At the hybrid DFT (HSE06) level, a (100)-oriented Ni3Si surface in I4/mmm (d_slab = 7.0 Å) shows a computed band gap Eg of 0.00 eV. In the lab, bulk Ni3Si (Pm-3m) shows a band gap of 0 eV (metallic, no gap).
At the hybrid DFT (HSE06) level, a (100)-oriented Cr4Ru surface in I4/m (d_slab = 9.6 Å) shows a computed band gap Eg of 0.00 eV.
According to DFT (r2SCAN), a (0001)-oriented Cu3Zn surface in P6_3/mmc (d_slab = 8.4 Å) has a computed band gap Eg of 0.00 eV.
At the DFT (r2SCAN) level, Cd2ZnNAs in P2_1/m shows a computed band gap Eg of 0.00 eV.
According to hybrid DFT (HSE06), the (100) surface of Ta4N5 in I4/m (13.6 Å film) has a computed band gap Eg of 0.00 eV.
According to SCAN+rVV10, a (11-20)-oriented LuTeH surface in P-6m2 (d_slab = 3.9 Å) has a computed band gap Eg of 1.00 eV.
According to hybrid DFT (HSE06), a (101)-oriented NiCu4 surface in I4/mmm (d_slab = 7.4 Å) has a computed band gap Eg of 0.00 eV. As measured, bulk Cu0.8Ni0.2 (alloy) has a band gap of 0 eV (metallic, no gap).
According to rVV10, ZrVMoGa4 in I-4m2 has a computed band gap Eg of 0.00 eV.
At the hybrid DFT (HSE06) level, the (010) surface of VNbO4 in Pbcn (11.5 Å film) shows a computed band gap Eg of 1.63 eV.
At the DFT (LDA) level, a (001)-oriented Cs4CaF5 surface in I4/m (d_slab = 4.5 Å) shows a computed band gap Eg of 0.00 eV.
At the hybrid DFT (HSE06) level, PdAuAgIn in I-4m2 shows a computed band gap Eg of 0.00 eV.
At the DFT (LDA) level, the (110) surface of YScZnIn in F-43m (10.0 Å film) shows a computed band gap Eg of 0.00 eV.
At the optPBE-vdW level, Ni7GaP2 in I4/mmm shows a computed band gap Eg of 0.00 eV.
At the hybrid DFT (HSE06) level, a (010)-oriented In8GaBi2 surface in Immm (d_slab = 8.0 Å) shows a computed band gap Eg of 0.00 eV.
At the DFT (r2SCAN) level, MnRh2Pd6 in C2/m (remark: not the ground state) shows a computed band gap Eg of 0.00 eV.
According to hybrid DFT (HSE06), AlVO4 in Cmcm has a computed band gap Eg of 4.83 eV.